Calculated properties

We ran r2SCAN on a-Al₂O₃-Nb₂O₅-MgO-HfO₂ (27.3 mol% MgO, 22.7 mol% Nb₂O₅ and 21.2 mol% HfO₂, balance Al₂O₃) (remark: a learned potential made the glass) and found that its static relative permittivity εr is 13.040. When a-Ta₂O₅-Y₂O₃-HfO₂ (35.2 mol% Ta₂O₅ and 28.7 mol% Y₂O₃, balance HfO₂) is calculated with r2SCAN (remark: a learned potential made the glass), the static relative permittivity εr is 20.407. When a-Si₀.₉₄La₀.₀₆O₀.₄₄N₁.₀₂ is calculated with r2SCAN (remark: a learned potential made the glass), the static relative permittivity εr is 8.064. We ran r2SCAN on a-ZnO-Ga₂O₃-SnO₂ (22.6 mol% SnO₂ and 19 mol% Ga₂O₃, balance ZnO) (remark: a learned potential made the glass) and found that its static relative permittivity εr is 12.435. We ran r2SCAN on a-La₂O₃-ZrO₂ (38.7 mol% ZrO₂, balance La₂O₃) (remark: a learned potential made the glass) and found that its static relative permittivity εr is 26.037. We ran r2SCAN on amorphous Ge43Se33Te24 (remark: a learned potential made the glass) and found that its static relative permittivity εr is 23.126. When a-Se₆₃Ge₂₂S₁₅ is calculated with r2SCAN (remark: a learned potential made the glass), the static relative permittivity εr is 7.064. We ran r2SCAN on amorphous HfO₂/In₂O₃-doped SnO₂ (15.4 mol% HfO₂ and 2.6 mol% In₂O₃) (remark: a learned potential made the glass) and found that its static relative permittivity εr is 15.892. We ran r2SCAN on amorphous In59Sn24Ge17 oxide (remark: a learned potential made the glass) and found that its static relative permittivity εr is 14.771. When a-As₃₈Ge₃₂Se₃₀ is calculated with r2SCAN (remark: a learned potential made the glass), the static relative permittivity εr is 15.746. We ran r2SCAN on amorphous Si81N19 at 2.563 g/cm³ (remark: a learned potential made the glass) and found that its static relative permittivity εr is 16.000. We ran r2SCAN on amorphous Zn30Sn27Al22Ga21 oxide (remark: a learned potential made the glass) and found that its static relative permittivity εr is 12.831. We ran r2SCAN on a-Al₂O₃-SiO₂ (46.2 mol% SiO₂, balance Al₂O₃) (remark: a learned potential made the glass) and found that its static relative permittivity εr is 9.237. We ran r2SCAN on a-In₀.₆₅Al₀.₃₅O₁.₅ (remark: a learned potential made the glass) and found that its static relative permittivity εr is 14.246. We ran r2SCAN on a-Ta₂O₅-La₂O₃-Al₂O₃-TeO₂ (13.7 mol% Ta₂O₅, 12.4 mol% La₂O₃ and 4.6 mol% Al₂O₃, balance TeO₂) (remark: a learned potential made the glass) and found that its static relative permittivity εr is 17.800. When a-SiO₂-B₂O₃-ZrO₂ (14.9 mol% B₂O₃ and 14.9 mol% ZrO₂, balance SiO₂) is calculated with r2SCAN (remark: a learned potential made the glass), the static relative permittivity εr is 4.801.